DFT results

crystal; space group; theory; result
monoclinic Sr5IrAu; C2/c, monoclinic; r²SCAN; "nearest neighbours (Sr–Ir) 2.87 Å; nearest neighbours (Sr–Au) 3.10 Å"
hexagonal Gd5Si3; P63/mcm, hexagonal; r²SCAN; nearest neighbours (Gd–Si) 2.93 Å
hexagonal Cs3Cr2Cl9; P63/mmc, hexagonal; r²SCAN+U+rVV10; calculated least direct gap 2.85 eV
La4RhAsTe2; P2/m; r²SCAN+rVV10; states at the Fermi level per eV per atom of its element (Te 5p) 0.079
monoclinic Li2CuP2O7; C2/c, monoclinic; r²SCAN+U; calculated band gap 2.67 eV
trigonal SrV2F6; P-31m, trigonal; r²SCAN+U shifted to the HSE06 gap; "refractive index at long wavelengths 1.49; electronic permittivity 2.22; refractive index at 589 nm 1.50; birefringence at long wavelengths 0.017; birefringence at 589 nm 0.018; Abbe number 68"
monoclinic NiPtGa; C2/m, monoclinic; r²SCAN; states at Fermi level with spin-orbit coupling 0.40 per eV per atom
orthorhombic Ba2Ag5Al3; Ibam, orthorhombic; r²SCAN; "nearest neighbours (Ag–Al) 2.66 Å; nearest neighbours (Ba–Ag) 3.30 Å"
orthorhombic SrYAgSe3; Pnma, orthorhombic; r²SCAN+rVV10; "electron mass (along b) 0.42 m_e; electron mass (along c) 1.1 m_e; electron mass (along a) 1.3 m_e"
monoclinic Ca3Co4Ga2; C2/m, monoclinic; r²SCAN; "electrons per atom (filled shells, Co 3d) 7.9; band centre from the Fermi level (filled shells, Co 3d) -1.86 eV; electrons per atom (filled shells, Ga 4s) 1.5; band centre from the Fermi level (filled shells, Ga 4s) -6.73 eV; electrons per atom (filled shells, Ga 4p) 3.0; band centre from the Fermi level (filled shells, Ga 4p) -2.55 eV"
rhombohedral NiTiF6; R-3, rhombohedral; r²SCAN+U; calculated band gap 4.11 eV
Fe4Sb3; C2/m; r²SCAN; states at Fermi level with spin-orbit coupling 0.46 per eV per atom
orthorhombic Sr3GeSe4; Pmm2, orthorhombic; r²SCAN+SOC; r2SCAN gap with the coupling 1.32 eV
tetragonal Sr3LaAg4; P4/mmm, tetragonal; r²SCAN; "elastic constant (C11) 54.1 GPa; elastic constant (C12) 26.4 GPa; elastic constant (C13) 24.3 GPa; elastic constant (C33) 56.5 GPa; elastic constant (C44) 15.9 GPa; elastic constant (C66) 19.9 GPa"
orthorhombic Zn5MnO4(BO3)2; Pmc21, orthorhombic; r²SCAN+U; "electrons per atom (filled shells, O 2p) 5.1; band centre from the Fermi level (filled shells, O 2p) -4.02 eV"
orthorhombic La3YGe2C; Immm, orthorhombic; r²SCAN; "mean Bader basin volume (La) 25.0 Å³; mean Bader basin volume (Y) 16.4 Å³; mean Bader basin volume (Ge) 42.0 Å³; mean Bader basin volume (C) 17.4 Å³"